PET-MAD-S 1.6 (machine-learned potential) gives PbCdSSe [R3m] an isotropic shear modulus μ (Hill approximation) of 11.42 GPa, a modulus of elasticity (Hill average) of 31.14 GPa, a C11 of 55.85 GPa, a C12 of 31.89 GPa, a C13 of 21.77 GPa and a C33 of 81.50 GPa.
DFT (PBEsol) predicts that selenium incorporated on the arsenic sublattice in Y₂AsBr₃ [P4/mmm] (site fraction 1/4) has a density of electronic states g(E) within roughly 0.4 eV on either side of the Fermi level of 0.184 states/eV per atom.